Task: estimate the r²SCAN result for tetragonal Mg$_2$ZrLi (space group P4/mmm).
Answer: ab-plane ρ × λ 9.879 10⁻¹⁶ Ω m² and ρ$_0$ × λ (∥ c) 19.35 10⁻¹⁶ Ω m²

Task: estimate the MS2 result for tetragonal La$_4$SnP (space group P4/mmm).
Answer: electronic DOS in a window of about ±0.2 eV centered on the Fermi energy 0.884 states/eV per atom